When a P atom (bonded to 3 Rh of the surface) of reacted PCl3 (split into P (on Rh) and 3 × Cl (on Rh)) on clean (111) surface of rhodium (coverage 1.01 per nm²) is calculated with r2SCAN+rVV10 (remark: other products may be lower), the shortest P(adsorbate)–Rh(surface) bond length is 2.21 Å, the P-Rh bond length to surface (max) is 2.29 Å and the vertical offset Δz from the highest non-H atom of the pre-adsorption surface is 1.7 Å.